Calculated properties

We ran HSE06 on the (100) surface plane of ordered Sn0.25Ge0.75 [P2/m] (H-terminated 6.8 Å slab) (remark: doubtful: a label or description may not fit the structure that was computed) and found that its theoretical E_g^dir is 0.713 eV. When the (100) surface plane of calcium tin sulfide (Ca2SnS4) [Pbam] (7.0 Å thick) is calculated with r2SCAN, the theoretical E_g^dir is 1.506 eV. We ran HSE06 on the (010) surface of ScBi2S4Cl [C2/m] (3.9 Å film) and found that its theoretical E_g^dir is 3.325 eV. When the (010) surface plane of ordered In0.5Al0.5N [Pna21] (10.0 Å thick) is calculated with PBEsol, the theoretical E_g^dir is 1.291 eV. When In0.5Al0.5N (alloy, wurtzite, P63mc) is measured, the optical gap is 2.56 eV (film, sputtered on sapphire, degenerate n-type 10^20-10^21 cm-3, Burstein-Moss shifted). When the (100) surface plane of potassium sodium vanadium oxide (KNa2VO4) [I-42m] (14.3 Å thick) is calculated with HSE06, the theoretical E_g^dir is 5.018 eV. We ran TM on the (010) surface plane of BiSbSn2Te5 [Cm] (9.3 Å thick) and found that its theoretical E_g^dir is 0.216 eV. We ran HSEsol on a nanosheet of sodium zirconium chloride [R-3] (2L) and found that its theoretical E_g^dir is 5.122 eV and its hole effective mass (harmonic mean over directions) is 4.590 m₀. We ran HSE06 on the (110) surface plane of AgBSe2 [I-42d] (4.0 Å thick) and found that its theoretical E_g^dir is 3.125 eV.